a substrate-free ZrO$_{2}$ film 6 cation layers thick, cut parallel to the (001) plane of the tetragonal P42/nmc crystal (indices w.r.t. 3.6×3.6×5.2 Å cell, O swapped for 2 F on both sides, 1× per side per 26 Å²) was studied in r2SCAN+rVV10 (remark: not checked against measurements; the film left that phase as it relaxed, and what it became depends on the search), where its ⟨d$_{bond}$⟩ in cation layer 1 from the surface (both faces averaged) equals 2.095 Å, its ⟨d$_{bond}$⟩ in cation layer 2 from the surface (both faces averaged) equals 2.143 Å and its ⟨d$_{bond}$⟩ in cation layer 3 from the surface (both faces averaged) equals 2.147 Å.